With DFT-r2SCAN, we obtain for hexagonal ZrCuIn in P6$_{3}$mc (remark: without LO-TO splitting) a highest-frequency Γ mode without LO–TO splitting of 215 1/cm.
Calculations on tetragonal Zr$_{3}$AuZn$_{2}$ in P4mm with DFT (LDA) yield a ΔH$_{f}$ of -0.30 eV/atom.
With HSEsol, we obtain for hexagonal MgLu$_{2}$N in P6$_{3}$/mmc (remark: doubtful: the k-mesh, or the interpolation on it, may be too coarse) an electronic density of states near the Fermi level (within about 0.2 eV) of 0.714 states/eV per atom.
Calculations on orthorhombic TaVNi$_{6}$ in Cmmm with DFT-PBEsol yield a volume of 11.4 Å^3/atom.